{"compound": "YAG (Y3Al5O12)", "system": "O-site Cl (ClO)", "method": "DD-RSH-CAM", "minimum Cl–Al interatomic distance in charge state +1 [angstrom]": 2.15, "magnitude of the Cl displacement from its lattice site for defect charge +1 [angstrom]": 0.25, "minimum Cl–Al interatomic distance in charge state 0 [angstrom]": 2.16, "magnitude of the Cl displacement from its lattice site for defect charge 0 [angstrom]": 0.20, "minimum Cl–Al interatomic distance in charge state -1 [angstrom]": 2.33, "magnitude of the Cl displacement from its lattice site for defect charge -1 [angstrom]": 0.30}